{"formula": "a Si dangling bond (backed by two Si and one Ge) near the interface of HfO2/SiO2 on Si0.75Ge0.25(001) strained to Si", "case": "0.4 Å into the Si0.75Ge0.25 from interface 1, the upper (001) face of Si0.75Ge0.25 against SiO2, total charge 0, reaction: Si• + NH3 → Si-NH2 + H", "xc": "HSE06 + transition-state theory with a kT/h prefactor", "remark": "one path at one site in one model; the bonds that change differ from those named; the released atom ends up bonded, not free; not checked against measurements", "lg(k_f/s⁻¹), ZPE-corrected, at 125 °C": -3.6, "lg(k_f/s⁻¹), ZPE-corrected, at 400 °C": 3.4}